crystal & space group & case & method & remark & result \\
\hline
Pb3Sn3S2Se4 & No. 5 & +1% (010) biaxial strain & r2SCAN & - & longest S–neighbour distance in the first coordination sphere 3.243 Å; (010) out-of-plane strain -0.856 % \\
MgHe2TiF6 & No. 225 & - & LDA & - & VRH Poisson's ratio 0.285; isotropic aggregate VP 7.301 km/s; isotropic aggregate VS 4.001 km/s; ΘD (elastic) 597.6 K \\
Cd5STe4 & No. 82 & applied [001]–[110] shear of +1.12% & HSE06 & - & calculated direct gap Eg,dir 1.512 eV; strain-induced change in total energy 0.280 meV/atom; shear stress τ 0.242 GPa \\
AlGa2TlAs4 & No. 121 & - & revM06 & - & mean atomic volume 24 A^3/atom \\
V2WSi2 & P4/mbm & - & r2SCAN & - & mean atomic volume 13 A^3/atom \\
SnSi3O8 & P1 & - & vdW-DF-C09 & - & me* 1.36 m_0 \\
Hf3S4Te2 & No. 12 & -1% (100) biaxial strain & rVV10 & - & near-Fermi-level density of states (DOS, window half-width ≈ 0.2 eV) 0.159 states/eV per atom; strain-induced change in total energy 0.891 meV/atom; mean in-plane normal stress in the tension-positive convention -0.551 GPa \\
RuCu3 & Pmmm & - & r2SCAN & - & ρ 9.979 g/cc; mean nearest-neighbor separation 2.486 Å; a 2.486 Å; unit-cell parameter b 3.718 Å; unit-cell edge length c 5.252 Å; mean bond length between the Cu site and its 12 nearest neighbours 2.576 Å \\
IrCoTi2La & No. 63 & - & r2SCAN & - & mean atomic volume 19 A^3/atom \\
GaAlIn2B2Sb6 & No. 1 & - & r2SCAN & - & ρ 5.571 g/cc; mean nearest-neighbor separation 2.452 Å; a 7.324 Å; unit-cell parameter b 7.327 Å; unit-cell edge length c 7.378 Å; avg. 1NN shell distance (Sb site) 2.488 Å \\
Fe4TiSc & No. 216 & - & r2SCAN & doubtful & formation energy from the elements -0.2 eV atom⁻¹ \\
Zr4GeSi & No. 97 & - & PBEsol & - & near-Fermi-level density of states (DOS, window half-width ≈ 0.2 eV) 0.509 states/eV per atom; Hill shear modulus 91.24 GPa; aggregate Young's modulus Y (VRH) 222.4 GPa; elastic stiffness constant C11 232.0 GPa; elastic stiffness constant C12 75.04 GPa; elastic stiffness constant C13 82.48 GPa \\